crystal; symmetry; theory; formation energy [eV per atom]
AgNb3; C2/m, No. 12; r2SCAN; 0.03
Cu2Mn3O8; C2/m, No. 12; r2SCAN+U; -1.52